Q: What does PBEsol ΔSCF on r²SCAN+rVV10 geometries give for an O atom (bonded to Mo, and to Y of the surface) of intact adsorbed MoO2Cl2 on clean Y2O3(111) (bixbyite, space group Ia-3) (surface concentration Γ = 0.52 nm⁻²) (remark: not checked against measurements; partly dissociated, with a bond stretched by over 18%; at best metastable, as a reacted form is lower; less sure, as electrons probably drifted into a level that the hole pulls down)?
A: The ΔBE(O 1s) vs. O bonded to Mo in MoO2Cl2(g) is -2.55 eV.

Q: What does PBEsol ΔSCF on HSE06 geometries give for an O atom (bonded to 2 Hf at 1.90 to 2.03 Å with an angle of 127°; 4.1 Å from the defect's centre; 2.4 Å into the amorphous HfO2 from the interface) at an O vacancy (charge +1; spin moment 1 μB; 3.2 Å into the amorphous HfO2 from the interface) in a stack of HfO2/Si(001) (remark: atoms' shifts narrowly missed their lab check; one small model of the interface; the mean of any spin-split line; not converged with the cell's size)?
A: The O 1s core-level shift relative to the same atom in the defect-free structure is 0.53 eV.

Q: What does LAK ΔSCF on r²SCAN geometries give for an O atom (bonded to 1 Si at 1.66 Å and 3 W at 2.12 to 2.34 Å; 2.8 Å from the defect's centre; 1.5 Å outside the electrode's outer plane) at interstitial O (1.2 Å outside the electrode's outer plane) in a stack of amorphous SiO2 film with W(110) top and bottom electrodes and 1.8 × 10¹⁴ cm⁻² of extra oxygen (remark: atoms' shifts narrowly missed their lab check; one small model of the interface; the stack has a lower, rebuilt form)?
A: The O 1s core-level shift relative to the same atom in the defect-free structure is -0.13 eV.

Task: estimate the LAK ΔSCF on r²SCAN geometries result for an O atom (neighbours Ga at 1.80 Å (which has 4 O), Ga at 1.80 Å (4 O); 2.58 Å from the defect) at an O vacancy with one H 2.9 Å away (charge -1; as H on metal; the missing O was bonded to 3 Ga; the metals nearest to the vacant site are Ga at 1.5 Å, Ga at 1.6 Å, Ga at 2.1 Å, Ga at 3.1 Å and Ga at 3.5 Å) in a-GaZnO (Ga:Zn = 5:1) (remark: not checked against measurements; a learned potential made the glass; metals trap two of the electrons; without the cell's charged background, about 0.2 eV higher per unit of positive charge).
Answer: O 1s binding energy relative to the average for oxygen in the defect-free film -0.72 eV

Task: estimate the r²SCAN ΔSCF on HSE06 geometries result for an O atom (bonded to 2 Si at 1.61 to 1.62 Å with an angle of 131°; 2.6 Å from the defect's centre; 5.3 Å into the amorphous SiO2 from the interface) at an O dangling bond (backed by one Si) with F in place of the O (charge 0; 5.8 Å into the amorphous SiO2 from the interface) in a stack of SiO2 on Si0.75Ge0.25(110) strained to Si (remark: atoms' shifts narrowly missed their lab check; one small model of the interface).
Answer: O 1s core-level shift relative to the same atom in the defect-free structure 0.27 eV

Q: What does r²SCAN ΔSCF on HSE06 geometries give for an O atom (bonded to 1 In at 2.00 Å, 1 Hf at 2.00 Å and 1 Zn at 2.04 Å; bonded to the added In; 1.2 Å into the amorphous HfO2 from the interface) at In on Hf's site (charge -1; 0.6 Å into the amorphous HfO2 from the interface) in a stack of amorphous HfO2 film on amorphous InGaZn4O7 (remark: atoms' shifts narrowly missed their lab check; one small model of the interface)?
A: The O 1s core-level shift relative to the same atom in the defect-free structure is -0.38 eV.

Task: estimate the HSE06 ΔSCF result for an O atom (bonded to 3 Si at 1.79 to 1.80 Å; 4.9 Å from the defect's centre; 4.7 Å into the amorphous SiO2 from the interface) at an O vacancy (charge +2; 2.0 Å into the amorphous SiO2 from the interface) in a stack of monoclinic HfO2(001) on amorphous SiO2 (remark: atoms' shifts narrowly missed their lab check; one small model of the interface; atoms move off their sites; includes this model's interface dipole).
Answer: O 1s BE shift vs. the mean BE inside defect-free m-HfO2 4.61 eV

Q: What does LAK ΔSCF on r²SCAN geometries give for an O atom (neighbours Zn at 1.91 Å (which has 4 O), Zn at 1.95 Å (4 O), Zn at 1.99 Å (4 O), Zn at 2.05 Å (4 O)) in a-GaZnO (Ga:Zn = 1:5) (quenched sample no. 7, free of defects) (remark: not checked against measurements; a learned potential made the glass)?
A: The O 1s binding energy relative to the average for oxygen in the defect-free film is 0.03 eV.

Q: What does PBEsol ΔSCF on r²SCAN+rVV10 geometries give for an O atom (bonded to Mo, and to Ga of the surface) of intact adsorbed MoO2Cl2 on In0.5Ga0.5As(110) (clean surface) (surface concentration Γ = 0.69 nm⁻²) (remark: not checked against measurements; the alloy is an ordered stand-in; less sure, as electrons probably drifted into a level that the hole pulls down)?
A: The ΔBE(O 1s) vs. O bonded to Mo in MoO2Cl2(g) is -2.53 eV.

Task: estimate the HSE06 ΔSCF result for an O atom (bonded to 1 Ga at 1.87 Å and 2 In at 2.07 to 2.22 Å; 3.4 Å from the defect's centre; 3.1 Å into the amorphous In3GaZn2O8 from the interface) at an O vacancy with added 2 H (charge +2; 1.3 Å into the amorphous In3GaZn2O8 from the interface) in a stack of amorphous HfO2 film on amorphous In3GaZn2O8 (remark: atoms' shifts narrowly missed their lab check; one small model of the interface).
Answer: O 1s core-level shift relative to the same atom in the defect-free structure 0.41 eV

Task: estimate the PBEsol ΔSCF on HSE06 geometries result for an O atom (bonded to 2 Si at 1.72 to 1.80 Å and 1 Ga at 1.96 Å; 0.8 Å from the defect's centre; 1.4 Å into the amorphous SiO2 from the interface at the N face (000-1) of GaN) at an O vacancy (charge +2; 1.7 Å into the amorphous SiO2 from the interface at the N face (000-1) of GaN) in a stack of SiO2/GaN (polar faces) (remark: atoms' shifts narrowly missed their lab check; one small model of the interface; atoms move off their sites).
Answer: ΔEB(O 1s) referenced to the average line position inside the a-SiO2 layer without the defect 2.22 eV, initial-state O 1s CLS vs. the mean line of the defect-free a-SiO2 interior 3.27 eV and O 1s final-state shift, referenced to the mean peak position in the interior of the pristine amorphous SiO2 -1.05 eV

Q: What does LAK ΔSCF on r²SCAN geometries give for an O atom (neighbours Ga at 1.86 Å (which has 4 O), Ga at 1.86 Å (5 O), In at 2.25 Å (6 O)) in amorphous In-Ga-Zn oxide (In:Ga:Zn = 1:2:1) (defect-free, quenched sample 7) (remark: not checked against measurements; a learned potential made the glass)?
A: The O 1s binding energy relative to the average for oxygen in the defect-free film is -0.19 eV.

Q: What does PBEsol ΔSCF on HSE06+D3(BJ) geometries give for an O atom (bonded to 1 Hf at 1.78 Å; 0.0 Å from the defect's centre; 1.0 Å into the amorphous HfO2 from the interface) at an O dangling bond (backed by one Hf) (charge -1; 1.0 Å into the amorphous HfO2 from the interface) in a stack of a-HfO2/ML-WSe2 (remark: atoms' shifts narrowly missed their lab check; one small model of the interface)?
A: The O 1s core-level shift relative to the same atom in the defect-free structure is -2.44 eV, the O 1s initial-state shift referenced to the same atom without the defect is -1.59 eV and the screening part of the defect-induced O 1s core-level shift (same atom, with vs. without the defect) is -0.85 eV.

Q: What does HSE06 ΔSCF on r²SCAN geometries give for an O atom (neighbours Ga at 1.85 Å (which has 4 O), Ga at 1.92 Å (5 O), Ga at 2.09 Å (5 O); 3.06 Å from the defect) at an O vacancy holding one H (charge +1; as H on metal; the missing O was bonded to 1 In, 1 Ga and 1 Zn; nearest metals Ga at 1.9 Å, In at 2.2 Å, Zn at 2.2 Å, Ga at 3.4 Å and Ga at 3.6 Å) in amorphous InGaZnO_x (In/Ga/Zn molar ratio 1/4/1) (remark: not checked against measurements; a learned potential made the glass; without the cell's charged background, about 0.2 eV higher per unit of positive charge)?
A: The O 1s binding energy relative to the average for oxygen in the defect-free film is 0.27 eV.

Task: estimate the HSE06 ΔSCF result for an O atom (bonded to 2 Si at 1.60 to 1.63 Å with an angle of 158°; 3.5 Å from the defect's centre; 1.0 Å into the Si from the interface) at a Si dangling bond (backed by three Si, a model of the Pb1 centre) with added O (charge 0; spin moment 1 μB; 0.6 Å into the Si from the interface) in a stack of SiO2/Si(001) (remark: atoms' shifts narrowly missed their lab check; one small model of the interface; the mean of any spin-split line; the defect has rebonded away from its first site).
Answer: O 1s core-level shift relative to the same atom in the defect-free structure -0.03 eV

Task: estimate the r²SCAN ΔSCF on r²SCAN+rVV10 geometries result for a surface O atom (bonded to O and 4 La; 2.3 Å below the adsorbate-free surface's top heavy atom) beside reacted XeF2 (split into Xe (on La) and 2 × F (on La)) on pristine (0001) facet of hexagonal-phase La2O3 (surface concentration Γ = 0.83 nm⁻²) (remark: its lab check passed, but had no case like this; the substrate's O line converged slowly; other products may be lower; a little less sure, as it converged slowly).
Answer: O 1s BE shift from the substrate signal 2.98 eV and relaxation contribution to the O 1s chemical shift with respect to the substrate peak 0.49 eV

Q: What does r²SCAN ΔSCF give for an O atom (bonded to 3 Hf at 2.01 to 2.12 Å; 2.4 Å from the defect's centre; 3.2 Å into the monoclinic HfO2(001) from the electrode's outer plane) at interstitial H (0.9 Å outside the electrode's outer plane) in a stack of HfO2 (monoclinic, (001) orientation) between TiN(111) electrode layers (remark: atoms' shifts narrowly missed their lab check; one small model of the interface)?
A: The O 1s core-level shift relative to the same atom in the defect-free structure is -0.01 eV.

Q: What does HSE06 ΔSCF on r²SCAN geometries give for an O atom (neighbours In at 2.07 Å (which has 5 O), In at 2.09 Å (5 O), In at 2.12 Å (5 O)) in a-InZnO (In:Zn = 5:1) (quenched sample no. 7, free of defects) (remark: not checked against measurements; a learned potential made the glass)?
A: The O 1s binding energy relative to the average for oxygen in the defect-free film is 0.17 eV.

Task: estimate the r²SCAN ΔSCF result for an O atom (neighbours In at 2.05 Å (which has 4 O), In at 2.28 Å (6 O), In at 2.29 Å (6 O), In at 2.56 Å (7 O); 3.61 Å from the defect) at an O vacancy holding two H (charge 0; as two H on metals; the missing O was bonded to 3 In and 1 Ga; nearest metals In at 1.9 Å, In at 2.1 Å, Ga at 2.4 Å, In at 2.5 Å and In at 3.9 Å) in a-InGaO (In:Ga = 1:1) (remark: not checked against measurements; a learned potential made the glass).
Answer: O 1s binding energy relative to the average for oxygen in the defect-free film -0.42 eV

Task: estimate the r²SCAN ΔSCF result for an O atom (neighbours Ga at 1.84 Å (which has 4 O), Zn at 1.91 Å (4 O), In at 2.13 Å (5 O), In at 2.51 Å (6 O); 2.54 Å from the defect) at an O vacancy with one H 2.5 Å away (charge -1; as H on metal; the missing O was bonded to 2 In and 1 Ga; the metals nearest to the vacant site are In at 1.4 Å, Ga at 1.6 Å, In at 2.2 Å, In at 3.2 Å and In at 3.5 Å) in amorphous InGaZnO_x (In/Ga/Zn molar ratio 10/1/1) (remark: not checked against measurements; a learned potential made the glass; metals trap two of the electrons, and in HSE06 such forms are almost never as stable as charge +1; without the cell's charged background, about 0.2 eV higher per unit of positive charge).
Answer: O 1s binding energy relative to the average for oxygen in the defect-free film 0.21 eV

Q: What does PBEsol ΔSCF on r²SCAN+rVV10 geometries give for an O atom (in CH4GaO; bonded to H and Ga; accepting an H bond from O) of the adsorbed product of the step O-GaMe2* + H2O → O-GaMe(OH)* + CH4 (earlier: GaMe3 binds at O-H and loses Me as CH4) on hydroxyl-terminated bixbyite In2O3(111) with 3.4 bridging OH groups per square nanometer (surface concentration Γ = 0.56 nm⁻²) (remark: not checked against measurements; the product may have lower forms)?
A: The O 1s CLS relative to O coordinated to 2 H in an isolated H2O molecule is -3.76 eV.

Q: What does r²SCAN ΔSCF give for an O atom (neighbours Ga at 1.85 Å (which has 5 O), In at 2.09 Å (4 O), In at 2.12 Å (6 O); 3.87 Å from the defect) at interstitial H (charge -1; as H on metal; nearest metals Ga at 1.6 Å, In at 2.0 Å, Zn at 3.0 Å, Ga at 3.1 Å and In at 3.5 Å) in amorphous InGaZnO_x (In/Ga/Zn molar ratio 2/3/1) (remark: not checked against measurements; a learned potential made the glass; usually not the lowest form at this charge; includes a lasting rearrangement of the glass; without the cell's charged background, about 0.2 eV higher per unit of positive charge)?
A: The O 1s binding energy relative to the average for oxygen in the defect-free film is -0.67 eV.

Task: estimate the r²SCAN ΔSCF on r²SCAN+rVV10 geometries result for an O atom (bonded to C, and to Hf of the surface) of intact adsorbed Mo(CO)6 on (-111) face of monoclinic-phase HfO2 hydroxylated to 2.3 terminal and 2.3 bridging OH nm⁻² with 2.3 coadsorbed H2O nm⁻² (surface concentration Γ = 0.76 nm⁻²) (remark: not checked against measurements).
Answer: shift in O 1s binding energy from O bonded to C in gaseous hexacarbonylmolybdenum -0.49 eV, initial-state part of the O 1s shift (relative to O bonded to C in gaseous hexacarbonylmolybdenum) 0.55 eV and final-state (screening) part of the O 1s shift (relative to O bonded to C in gaseous hexacarbonylmolybdenum) -1.04 eV

Task: estimate the PBEsol ΔSCF on HSE06+D3(BJ) geometries result for an O atom (bonded to 3 Al at 1.81 to 1.92 Å; 2.6 Å from the defect's centre; 3.2 Å into the amorphous Al2O3 from the interface) at an O dangling bond (backed by two Al) with F in place of the O (charge 0; 2.0 Å into the amorphous Al2O3 from the interface) in a stack of a-Al2O3/ML-MoS2 (remark: atoms' shifts narrowly missed their lab check; one small model of the interface).
Answer: ΔEB(O 1s) referenced to the average line position inside the a-Al2O3 layer without the defect -0.84 eV, initial-state O 1s CLS vs. the mean line of the defect-free a-Al2O3 interior -0.84 eV and O 1s final-state shift, referenced to the mean peak position in the interior of the pristine amorphous Al2O3 0.00 eV

Task: estimate the HSE06 ΔSCF on r²SCAN geometries result for the O atom (of those within 4 Å) whose 1s level changes most at an O vacancy (charge 0) in a-InZnO (In:Zn = 2:1) (remark: not checked against measurements; a learned potential made the glass; some sites may ionize in a larger cell; some sites aren't minima in HSE06; some sites include a lasting rearrangement of the glass).
Answer: mean O 1s core-level binding-energy shift over the 5 sites bonded to 4 In (relative to the O mean in the defect-free film) -0.09 eV

Task: estimate the r²SCAN ΔSCF on r²SCAN+rVV10 geometries result for an O atom (bonded to H and P; donating an H bond to F) of intact adsorbed BuPO3H2 on a-SiO2 (4.1 F/nm²) (surface concentration Γ = 0.69 nm⁻²) (remark: not checked against measurements; one small patch, and a learned potential made the glass; the surface is metastable, as it has a lower form).
Answer: core-level O 1s binding-energy shift (relative to O bonded to H and P in gaseous BuPO3H2) 0.95 eV, initial-state part of the O 1s shift (relative to O bonded to H and P in gaseous BuPO3H2) 1.87 eV and final-state (screening) part of the O 1s shift (relative to O bonded to H and P in gaseous BuPO3H2) -0.92 eV

Task: estimate the r²SCAN ΔSCF on HSE06 geometries result for an O atom (bonded to 2 Si at 1.61 to 1.65 Å with an angle of 134°; 3.4 Å from the defect's centre; 1.3 Å into the amorphous SiO2 from the interface) at a Ge dangling bond (backed by two Si and one Ge) (charge -1; 0.7 Å into the Si0.5Ge0.5 from the interface) in a stack of SiO2 film on a relaxed Si0.5Ge0.5(001) substrate (remark: atoms' shifts narrowly missed their lab check; one small model of the interface; the alloy is an ordered stand-in).
Answer: O 1s core-level shift relative to the same atom in the defect-free structure -0.74 eV

Q: What does HSE06 ΔSCF give for an O atom (bonded to 2 Si at 1.66 Å with an angle of 175°; 1.5 Å from the defect's centre; 2.6 Å into the amorphous Si4O5N2 from the interface) at an O vacancy with added F (charge -1; 2.1 Å into the amorphous Si4O5N2 from the interface) in a stack of Si4O5N2/Si(001) (remark: atoms' shifts narrowly missed their lab check; one small model of the interface)?
A: The ΔEB(O 1s) referenced to the average line position inside the a-Si4O5N2 layer without the defect is -0.26 eV.

Task: estimate the HSE06 ΔSCF on r²SCAN geometries result for an O atom (of a hydroxyl; neighbours Zn at 2.07 Å (which has 4 O), In at 2.18 Å (6 O), In at 2.38 Å (5 O); H at 0.972 Å; 0.97 Å from the defect) at interstitial H (charge -1; as a hydroxyl; nearest metals Zn at 2.5 Å, In at 2.5 Å, Zn at 2.5 Å, Zn at 2.6 Å and In at 2.7 Å) in amorphous In-Ga-Zn oxide (In:Ga:Zn = 2:1:3) (remark: a learned potential made the glass; it may ionize in a larger cell; metals trap two of the electrons, and in HSE06 such forms are almost never as stable as charge +1; without the cell's charged background, about 0.2 eV higher per unit of positive charge).
Answer: O 1s binding energy relative to the average for oxygen in the defect-free film 1.35 eV

Q: What does HSE06 ΔSCF on r²SCAN geometries give for an O atom (neighbours Zn at 1.89 Å (which has 3 O), Zn at 1.96 Å (4 O), Zn at 2.00 Å (4 O), Zn at 2.05 Å (4 O); 3.11 Å from the defect) at an O vacancy (charge 0; the missing O was bonded to 2 In and 2 Zn; nearest metals In at 1.5 Å, Zn at 1.9 Å, Zn at 2.4 Å, In at 2.5 Å and Zn at 2.9 Å) in a-InZnO (In:Zn = 1:2) (remark: not checked against measurements; a learned potential made the glass; includes a lasting rearrangement of the glass)?
A: The O 1s binding energy relative to the average for oxygen in the defect-free film is 0.11 eV.

Q: What does r²SCAN ΔSCF give for an O atom (neighbours Ga at 1.86 Å (which has 4 O), Zn at 1.93 Å (4 O), Zn at 1.95 Å (4 O)) in a-GaZnO (Ga:Zn = 1:2) (quenched sample no. 4, free of defects) (remark: not checked against measurements; a learned potential made the glass)?
A: The O 1s binding energy relative to the average for oxygen in the defect-free film is -0.16 eV.

Task: estimate the HSE06 ΔSCF on r²SCAN+rVV10 geometries result for an O atom (bonded to C and Si, and to Zr of the surface) of intact adsorbed SiMe3(OMe) on bare monoclinic ZrO2(-111) (coverage 0.75 per nm²) (remark: not checked against measurements; at best metastable, as a reacted form is lower).
Answer: core-level O 1s binding-energy shift (relative to O bonded to C and Si in gaseous SiMe3(OMe)) 0.55 eV